Calculated properties

[HSE06 ΔSCF on r2SCAN+rVV10 geometries] bare wurtzite ZnO(10-10), Cl atom (in BCl2; bonded to B, and to Zn of the surface) of reacted BCl3 (split into BCl2 (on O and Zn) and Cl (on Zn)), coverage 0.75 per nm² (remark: not checked against measurements; other products may be lower): chemical shift ΔEb of the chlorine 2p3/2 binding energy relative to chlorine bonded to boron in BCl3 vapour = -0.82 eV
[r2SCAN ΔSCF] amorphous InGaZnO4 cooled from the melt at 3 K/ps, non-defective (remark: such values missed their lab check; a learned potential made the glass): maximum over 8 quenched samples of the change in the average O 1s minus In 3d binding-energy separation relative to crystalline In2O3 = 0.20 eV, between-sample variability (1 s.d.) of the shift in the mean O 1s binding energy referenced to In 3d, for 8 quenched samples = 0.06 eV, change in the mean O 1s − Zn 2p binding-energy difference relative to crystalline ZnO, mean over 8 quenched samples = -0.33 eV, change in the mean O 1s − Zn 2p binding-energy difference relative to crystalline ZnO, lowest of 8 quenched samples = -0.45 eV, maximum over 8 quenched samples of the change in the average O 1s minus Zn 2p binding-energy separation relative to crystalline ZnO = -0.17 eV, between-sample variability (1 s.d.) of the shift in the mean O 1s binding energy referenced to Zn 2p, for 8 quenched samples = 0.09 eV
[PBEsol] layered hexagonal (held flat) GaN with Gd on 33.3% of the cation sites, clamped to the wurtzite phase's (0001) plane at -2% biaxial strain, one quasi-random Ga32Gd16N48 cell (remark: not checked against measurements): a-axis length = 3.337 Å, c = 5.803 Å
[HSE06] nitrogen-vacancy–fluorine complex near the interface of Si3N4-capped polar GaN, interface 1 between GaN (Ga face, (0001)) and amorphous Si3N4, 1.2 Å into the Si3N4 (remark: one site in one model): net spin magnetic moment in charge state 0 = 0.00 μ_B, nearest-neighbour distance of the F atom (F–Si), q = 0 = 1.614 Å, intrinsic atomic orbital charge, F atom, q = 0 = -0.51 e
[rev-vdW-DF2] clean Ir(111) surface, band of the bend of CH bonded to two C, Ir and Pt (mixed with the C-C stretch of CH bonded to two C and Pt; wag of CH2 bonded to C and Ir; the 4th highest in wavenumber of 5 such; one mode per cell) at the reacting site after the step Pt(MeCp)Me3 → C9H15Pt* + H* (Pt(MeCp)Me3 dissociates at a C-H bond of the ring's methyl), in-plane cell area of 1.0 nm² (remark: such values missed their lab check in r2SCAN+rVV10; the product may have lower forms): wave number (harmonic) = 997 cm^-1
[transition-state theory on HSE06-D3(BJ)//r2SCAN+rVV10 with a ωB97M-V cluster correction] Si(111), with one Cl on each top Si atom, etch step H(g) → H (on the site's own Si), with the surface's Si-Si (the named bond) parted (the first reaction of H• near the Si-Si back bond of (*Si)2SiCl2; once the site has reacted with 1 Cl2), 1.15 nm² cell (remark: r2SCAN+rVV10 missed its lab check on barriers; an adsorbed atom starts beneath the surface; another bond may react more easily; includes the strain of a crowded layer; semilocal DFT tends to lower or remove radicals' barriers): lg(r/s⁻¹) per free surface site at 25 °C, starting from the gas at a pressure of 1 Torr = 0.5, lg(r/s⁻¹) per free surface site at 250 °C, starting from the gas at a pressure of 1 Torr = 2.6, lg(r/s⁻¹) per free surface site at 600 °C, starting from the gas at a pressure of 1 Torr = 3.7
[PBEsol ΔSCF on r2SCAN+rVV10 geometries] clean TiN(100), N atom (in C10H24N3W; bonded to C and W) of the adsorbed product of the step W(NtBu)2(NMe2)2 → W(NtBu)2(NMe2)* + NMe2*, adsorbed at a surface density of 0.86 × 10¹⁴ per cm² (remark: its lab check passed, but had no case like this; the product may have lower forms): N 1s binding energy (referenced to the Fermi level, calibrated to one measured line) = 397.60 eV, N 1s core-level shift with respect to the substrate line = 0.17 eV
[r2SCAN] regular Ge-Ge bond with added F near the interface of GeO2 on Ge(001), in the germanium, 1.1 Å away from interface 1 (remark: one site in one model; shallow levels aren't counted): stable charge state q for EF = EV (Ge) = 1 e, stable charge state at the Ge CBM = -1 e
[harmonic transition-state theory on r2SCAN+rVV10//rev-vdW-DF2] SiHN(C(CH3)(NCH3))(CH3)* → Me-amd* + SiH* on the Co(0001) surface, Me-amd: N,N'-dimethylacetamidinate (remark: the same calculation in rev-vdW-DF2 missed its lab check on barriers): log10 of the forward rate constant in s⁻¹ at 200 °C = 10.3, log10 of the forward rate constant in s⁻¹ at 300 °C = 10.8, log10 of the forward rate constant in s⁻¹ at 400 °C = 11.1, log10 of the reverse rate constant in s⁻¹ at 300 °C, per site at unit coverages = 9.9
[ωB97M-V/SMD//B3LYP-D4 with 12 explicit outer waters and a learned potential's vibrations] aqueous conversion of [Zn(C10H13N2O8)]⁻ (octahedral, singlet, ligand bound by 2 amine N and 4 carboxyl O, protonated at carboxyl O) to [Zn(C10H13N2O8)(H2O)]⁻ (octahedral, singlet, ligand bound by 2 amine N and 3 carboxyl O, protonated at carboxyl O), balanced by liquid water; ligand, in any protonation state: ethylenediaminetetraacetate (remark: not checked against measurements; unsure by about 10 kJ/mol): standard Gibbs free energy change at 25 °C = 25.0 kJ/mol
[DD-PBE0 on HSE06 geometries] alpha-Al2O3 [R-3c], Mg on Al's site next to Si on Al's site, charge +1, spin 1/2, about C1 symmetry: total net spin on aluminum atoms = -0.02 electrons, total net spin on magnesium atoms = 0.00 electrons, total net spin on oxygen atoms = 1.02 electrons, total net spin on silicon atoms = 0.00 electrons
[ωB97M-V/SMD//B3LYP-D4] first intermediate in the aqueous cleavage of the Si-O bond of Si(CH3)F2-OSiH3 (a cluster model of a low-k organosilicate) by HF, 3 further explicit waters, etchant at 1 mol/L, associative path; at this point: adduct: Si-O WBO (bond to leaving group) = 0.66, IAO-derived charge of the silicon center = 1.90 e, q_IAO(leaving O) = -1.00 e
[rev-vdW-DF2//r2SCAN+rVV10] HfF4(-111) facet, reaction Hf* + 4 F* + Al(CH3)3(g) → Hf vacancy + HfF3(CH3)(g) + AlF(CH3)2(g) at a top Hf atom (originally bonded to 6 F), surface area of 1.78 nm² per cell (remark: r2SCAN+rVV10 missed its lab check on which materials etch): overall reaction energy per atom removed = 2.45 eV
[rev-vdW-DF2] AlN(10-10) with all Al on-top sites singly occupied by NH2 and all N on-top sites by H, band of the antisymmetric N-C stretch of CH3 bonded to N (the higher in wavenumber of 2 such; 2 modes per cell) at the reacting site after the step N-H* + Hf(NMe2)4 → N-Hf(NMe2)3* + HNMe2, in-plane cell area of 0.9 nm² (remark: the product may have lower forms): intensity-weighted centroid of the harmonic frequencies = 1146 cm^-1
[r2SCAN] Al interstitial in a-Ta2N, largest-void insertion with ionic relaxation, mean of the per-site values (remark: not checked against measurements; a learned potential made the glass; the glass settled further at some sites; an estimate, as the glass settled further at some sites): solution energy with bulk aluminum as the reference state = 0.23 eV
[PBEsol on r2SCAN geometries] TiTaN2 [I41/amd], Re on Ta's site, an ordered alloy (remark: not checked against measurements): Re impurity formation energy, referenced to bulk Re and bulk Ta = 3.62 eV